At the r2SCAN+rVV10 level, Ta2Se8I (I422) shows a modulus of elasticity in shear of 11.0 GPa, a Young's modulus E of 29.2 GPa, a ν of 0.33, a density of 6.36 g/cm³, a bulk modulus of 26.3 GPa and an A^U of 12.